At the PBE0@PBE level, CdS (cadmium sulphide) [No. 186] shows a computed band gap of 2.77 eV. As measured, CdS (sphalerite, F-43m) has a band gap of 2.4 eV.